DFT results

second transition state in the aqueous cleavage of the Si-N bond of Si(NH2)3-NH2 (a cluster model of silicon nitride) by acetic acid, 3 further explicit waters, etchant at 1 mol/L, associative path; at this point: Si-N breaks by ωB97M-V/SMD//B3LYP-D4 => Wiberg index of the scissile Si–N bond to the leaving group 0.12, central Si atomic charge (IAO) 1.76 e, leaving N atom charge (IAO) -0.84 e
sixth intermediate in the aqueous cleavage of the Si-N bond of Si(NH2)F2-NH2 (a cluster model of silicon nitride) by H3PO4, 3 further explicit waters, etchant at 1 mol/L, associative path; at this point: adduct by ωB97M-V/SMD//B3LYP-D4 => Wiberg index of the scissile Si–N bond to the leaving group 0.48, central Si atomic charge (IAO) 1.89 e, leaving N atom charge (IAO) -0.77 e
first intermediate in the H3PO4-assisted hydrolysis of the Si-N bond of the silicon nitride cluster model Si(NH2)(OH)2-NHSiH3 in aqueous solution, 3 further explicit waters, etchant at 1 mol/L, associative path; at this point: adduct by ωB97M-V/SMD//B3LYP-D4 => Wiberg index of the scissile Si–N bond to the leaving group 0.78, central Si atomic charge (IAO) 1.81 e, leaving N atom charge (IAO) -1.19 e
the second transition state in the aqueous cleavage of the Si-N bond of Si(CH3)(NH2)2-NHSiH3 (a cluster model of SiCN) by OH⁻, 3 further explicit waters, etchant at 1 mol/L, associative path; at this point: Si-N breaks and H transfer by ωB97M-V/SMD//B3LYP-D4 => Wiberg index of the scissile Si–N bond to the leaving group 0.41, central Si atomic charge (IAO) 1.65 e, leaving N atom charge (IAO) -1.05 e
first intermediate in the aqueous cleavage of the Si-N bond of SiF-NH at a corner of the cage Si4(NH)6, whose other corners bear H (a cluster model of silicon nitride) by water (helped by H3PO4), 3 further explicit waters, etchant at 1 mol/L, associative path; at this point: adduct by ωB97M-V/SMD//B3LYP-D4 => Wiberg index of the scissile Si–N bond to the leaving group 0.78, central Si atomic charge (IAO) 1.81 e, leaving N atom charge (IAO) -1.19 e, new-bond Si–O Wiberg index 0.61
first intermediate in the aqueous cleavage of the Si-N bond of Si(OSiH3)2(NH2)-NHSiH3 (a cluster model of silicon oxynitride) by HF2⁻, 3 further explicit waters, etchant at 1 mol/L, associative path; at this point: adduct by ωB97M-V/SMD//B3LYP-D4 => Wiberg index of the scissile Si–N bond to the leaving group 0.77, central Si atomic charge (IAO) 1.83 e, leaving N atom charge (IAO) -1.18 e, new-bond Si–F Wiberg index 0.46
second transition state in the aqueous cleavage of the Si-N bond of Si(OH)3-NHSiH3 (a cluster model of silicon nitride) by acetic acid, 3 further explicit waters, etchant at 1 mol/L, associative path; at this point: Si-N breaks by ωB97M-V/SMD//B3LYP-D4 => Wiberg index of the scissile Si–N bond to the leaving group 0.19, central Si atomic charge (IAO) 1.88 e, leaving N atom charge (IAO) -0.97 e
the third intermediate in the aqueous cleavage of the Si-N bond of Si(NH2)2(OH)-NHSiH3 (a cluster model of silicon nitride) by HF with H3O⁺, 3 further explicit waters, etchant at 1 mol/L, its parts already together, associative path; at this point: adduct by ωB97M-V/SMD//B3LYP-D4 => Wiberg index of the scissile Si–N bond to the leaving group 0.64, central Si atomic charge (IAO) 1.81 e, leaving N atom charge (IAO) -1.17 e, new-bond Si–F Wiberg index 0.50
third intermediate in the aqueous cleavage of the Si-N bond of Si(NH2)2-NH in the ring Si(NH2)2NH(SiH2NH)2 (a cluster model of silicon nitride) by HF2⁻, 3 further explicit waters, etchant at 1 mol/L, associative path; at this point: adduct by ωB97M-V/SMD//B3LYP-D4 => Wiberg index of the scissile Si–N bond to the leaving group 0.39, central Si atomic charge (IAO) 1.76 e, leaving N atom charge (IAO) -0.97 e, new-bond Si–F Wiberg index 0.48
third intermediate in the aqueous cleavage of the Si-N bond of Si(NH2)(OH)2-NHSiH3 (a cluster model of silicon nitride) by HF2⁻, 3 further explicit waters, etchant at 1 mol/L, associative path; at this point: adduct by ωB97M-V/SMD//B3LYP-D4 => Wiberg index of the scissile Si–N bond to the leaving group 0.41, central Si atomic charge (IAO) 1.85 e, leaving N atom charge (IAO) -0.95 e, new-bond Si–F Wiberg index 0.56
first transition state in the aqueous cleavage of the Si-N bond of Si(NHSiH3)2F-NHSiH3 (a cluster model of silicon nitride) by OH⁻ with N(CH3)4⁺, 3 further explicit waters, etchant at 1 mol/L, its parts already together, associative path; at this point: Si-O forms by ωB97M-V/SMD//B3LYP-D4 => Wiberg index of the scissile Si–N bond to the leaving group 0.77, central Si atomic charge (IAO) 1.83 e, leaving N atom charge (IAO) -1.19 e, forming-bond Si–O Wiberg index 0.08
second intermediate in the aqueous cleavage of the Si-N bond of Si(OH)3-N(SiH3)2 (a cluster model of silicon nitride) by HF2⁻ with NH4⁺, 3 further explicit waters, etchant at 1 mol/L, its parts already together, associative path; at this point: adduct by ωB97M-V/SMD//B3LYP-D4 => Wiberg index of the scissile Si–N bond to the leaving group 0.33, central Si atomic charge (IAO) 1.89 e, leaving N atom charge (IAO) -1.11 e, new-bond Si–F Wiberg index 0.51
second intermediate in the aqueous cleavage of the Si-N bond of Si(OH)3-N(SiH3)2 (a cluster model of silicon nitride) by water, 3 further explicit waters, in pure water, associative path; at this point: adduct by ωB97M-V/SMD//B3LYP-D4 => Wiberg index of the scissile Si–N bond to the leaving group 0.36, central Si atomic charge (IAO) 1.86 e, leaving N atom charge (IAO) -1.10 e
fifth transition state in the aqueous cleavage of the Si-N bond of Si(NH2)F2-N(SiH3)2 (a cluster model of silicon nitride) by HF with H3O⁺, 3 further explicit waters, etchant at 1 mol/L, its parts already together, associative path; at this point: Si-N breaks by ωB97M-V/SMD//B3LYP-D4 => Wiberg index of the scissile Si–N bond to the leaving group 0.11, central Si atomic charge (IAO) 1.98 e, leaving N atom charge (IAO) -1.15 e
fifth transition state in the aqueous cleavage of the Si-N bond of SiF3-NHSiH3 (a cluster model of silicon nitride) by water (helped by H2PO4⁻), 3 further explicit waters, etchant at 1 mol/L, associative path; at this point: Si-O breaks by ωB97M-V/SMD//B3LYP-D4 => Wiberg index of the scissile Si–N bond to the leaving group 0.53, central Si atomic charge (IAO) 1.99 e, leaving N atom charge (IAO) -0.96 e
first transition state in the aqueous cleavage of the Si-N bond of Si(OH)3-NH2 (a cluster model of silicon nitride) by water (helped by acetic acid), 3 further explicit waters, etchant at 1 mol/L, associative path; at this point: Si-O forms and H transfer by ωB97M-V/SMD//B3LYP-D4 => Wiberg index of the scissile Si–N bond to the leaving group 0.49, central Si atomic charge (IAO) 1.88 e, leaving N atom charge (IAO) -0.77 e, forming-bond Si–O Wiberg index 0.20
second intermediate along the H2SO4-mediated Si–N hydrolysis pathway of an aqueous Si(NHSiH3)2F-NHSiH3 cluster representing Si3N4, 3 further explicit waters, etchant at 1 mol/L, its parts already together, associative path; at this point: adduct by ωB97M-V/SMD//B3LYP-D4 => Wiberg index of the scissile Si–N bond to the leaving group 0.57, central Si atomic charge (IAO) 1.80 e, leaving N atom charge (IAO) -0.94 e, new-bond Si–O Wiberg index 0.51
the second intermediate in the aqueous cleavage of the Si-N bond of Si(OSiH3)3-NHSiH3 (a cluster model of silicon oxynitride) by HF2⁻, 3 further explicit waters, etchant at 1 mol/L, associative path; at this point: adduct by ωB97M-V/SMD//B3LYP-D4 => Wiberg index of the scissile Si–N bond to the leaving group 0.45, central Si atomic charge (IAO) 1.87 e, leaving N atom charge (IAO) -0.94 e, new-bond Si–F Wiberg index 0.48
third transition state in the aqueous cleavage of the Si-N bond of SiCl(OH)2-NHSiH3 (a cluster model of nitride with leftover Cl) by acid hydrolysis with H3O⁺, 3 further explicit waters, etchant at 1 mol/L, associative path; at this point: Si-N breaks by ωB97M-V/SMD//B3LYP-D4 => Wiberg index of the scissile Si–N bond to the leaving group 0.13, central Si atomic charge (IAO) 1.77 e, leaving N atom charge (IAO) -0.99 e
the second transition state in the aqueous cleavage of the Si-N bond of Si(NH2)3-NH2 (a cluster model of silicon nitride) by two HF, 3 further explicit waters, etchant at 1 mol/L, its parts already together, associative path; at this point: 2 H transfers by ωB97M-V/SMD//B3LYP-D4 => Wiberg index of the scissile Si–N bond to the leaving group 0.43, central Si atomic charge (IAO) 1.76 e, leaving N atom charge (IAO) -0.78 e
third intermediate in the aqueous cleavage of the Si-N bond of SiH2(NH2)-NHSiH3 (a cluster model of hydrogen-rich nitride or polysilazane) by water (helped by H3PO4), 3 further explicit waters, etchant at 1 mol/L, associative path; at this point: adduct by ωB97M-V/SMD//B3LYP-D4 => Wiberg index of the scissile Si–N bond to the leaving group 0.46, central Si atomic charge (IAO) 1.24 e, leaving N atom charge (IAO) -0.93 e
the third transition state in the aqueous cleavage of the Si-N bond of Si(NH2)3-N(SiH3)2 (a cluster model of silicon nitride) by acetic acid, 3 further explicit waters, etchant at 1 mol/L, associative path; at this point: Si-O forms by ωB97M-V/SMD//B3LYP-D4 => Wiberg index of the scissile Si–N bond to the leaving group 0.66, central Si atomic charge (IAO) 1.71 e, leaving N atom charge (IAO) -1.33 e, forming-bond Si–O Wiberg index 0.16
third intermediate in the aqueous cleavage of the Si-N bond of Si(NH2)3-N(CH3)SiH3 (a cluster model of SiCN) by water (helped by H3PO4), 3 further explicit waters, etchant at 1 mol/L, associative path; at this point: adduct by ωB97M-V/SMD//B3LYP-D4 => Wiberg index of the scissile Si–N bond to the leaving group 0.79, central Si atomic charge (IAO) 1.76 e, leaving N atom charge (IAO) -1.02 e, new-bond Si–O Wiberg index 0.76
fourth intermediate in the aqueous cleavage of the Si-N bond of Si(NH2)2F-N(SiH3)2 (a cluster model of silicon nitride) by water (helped by H3PO4), 3 further explicit waters, etchant at 1 mol/L, associative path; at this point: adduct by ωB97M-V/SMD//B3LYP-D4 => Wiberg index of the scissile Si–N bond to the leaving group 0.63, central Si atomic charge (IAO) 1.79 e, leaving N atom charge (IAO) -1.33 e